First-principles data

## Sb₂RuFeO₆ (space group Cm, no. 8), -3% uniaxial strain along [100]
r²SCAN results
magnetic moment per atom: 0.60 μ_B/atom

## Na₆CrS₄ (space group P6₃mc, no. 186), spins ferromagnetic
HSE06 results
computed band gap: 1.63 eV